When the (110) face of BiO4Sc (P2/c) is calculated with GGA-PBEsol (remark: may be polar), the E_surf is 0.86 J m-2.
When the (010) face of Cd7PtSb16 (I222) is calculated with r2SCAN+rVV10, the E_surf is 0.39 J m-2.
When the (101) face of Ag4F48SbTa7 (P1) is calculated with r2SCAN+D4, the E_surf is 0.20 J m-2.
We ran r²SCAN on the (100) face of O5Rb2Se2 (P1) and found that its E_surf is 0.14 J m-2.
We ran r²SCAN on the (201) face of Dy2Ir2Sn (P4/mbm) and found that its E_surf is 1.14 J m-2.
We ran r²SCAN on the (001) face of Ba8CaO48Sr7Ti16 (I4mm) (another cut) (remark: may be polar) and found that its E_surf is 1.16 J m-2.
We ran GGA-PBEsol on the (301) face of C16LaTa8Ti7 (P-1) and found that its E_surf is 1.41 J m-2.
When the (001) surface of In5As3Se3 (Cm) is calculated with r²SCAN (remark: may be polar), the E_surf is 0.58 J m-2.
We ran r²SCAN on the (211) face of HgLa3N (Pm-3m) and found that its E_surf is 0.89 J m-2.
When the (110) surface of TiBi2 (I4/mcm) is calculated with r²SCAN, the E_surf is 0.63 J m-2.
We ran r2SCAN+rVV10 on the (111) face of Cd6SiTe8 (F-43m) (remark: may be polar) and found that its E_surf is 0.34 J m-2.
When the (211) face of GaTiZn2 (P4/mmm) is calculated with r²SCAN, the E_surf is 1.87 J m-2.